Calculated properties

[MACE-MPA-0 (machine-learned potential)] GaSnSb in P-3m1, -3% uniaxial strain along [1-100]: energy relative to the unstrained structure = 4.033 meV atom⁻¹, tension-positive uniaxial stress = -1.336 GPa
[LDA] C3Mg2 in Pnnm, -1.2% biaxial strain in the (001) plane: energy relative to the unstrained structure = 2.244 meV atom⁻¹, average in-plane stress (tensile positive) = -2.461 GPa